Computed values

According to r2SCAN meta-GGA, CuTi2O5 (C2/c, monoclinic) (at 300 K) has a κ_L of 5.4 W m-1 K-1, a lattice thermal conductivity κ_pure of isotopically pure material of 5.5 W m-1 K-1, a polycrystalline lattice thermal conductivity (100 nm grain size) of 4.3 W m-1 K-1, a lattice thermal diffusivity (D_lat) of 1.8 mm²/s, an isochoric heat capacity per unit volume of 2.98 MJ/(m³ K) and a specific-heat-weighted anharmonic phonon linewidth in percent of frequency of 3.0.

According to r2SCAN meta-GGA, NbMo7 (P4/mmm) has a resistivity at 300 K with current parallel to a of 6.8 micro-ohm cm and a c-axis resistivity at 300 K of 6.8 micro-ohm cm.

At the r2SCAN meta-GGA level, K2PbBe2F8 (R-3m, rhombohedral) shows a ΔE_f of -3.2 eV per atom.

At the r2SCAN meta-GGA level, CaGeF6 (R-3, rhombohedral) (at 300 K) shows a lattice thermal conductivity along the a axis of 1.6 W m-1 K-1, a phonon thermal conductivity along b of 1.6 W m-1 K-1 and a κ_L,c of 2.3 W m-1 K-1.